| Compound | System | Functional | Remark | IR intensity per cell with the field normal to the surface [km/mol] |
|---|---|---|---|---|
| pristine Si(001)(2×1) | band of the antisymmetric deformation of CH3 bonded to Si (2 modes per cell) at the reacting site after the step SiH3CH3(g) → SiH2CH3* + H* (at the two atoms of one dimer (bare Si and bare Si)), 2.4 nm² cell | rev-vdW-DF2 | not checked against measurements; the product may have lower forms | 3.1 |
| α-cristobalite SiO2(101) at a coverage of 4.9 NH2 nm⁻² | band of the N-H stretch of NH2 bonded to Hf and Si (the higher in wavenumber of 2 such; one mode per cell) at the reacting site after the step N-H* + HfCl4 → N-HfCl3* + HCl, 1.6 nm² cell | rev-vdW-DF2 | not checked against measurements; one of several forms of this termination; the product may have lower forms | 9.2 |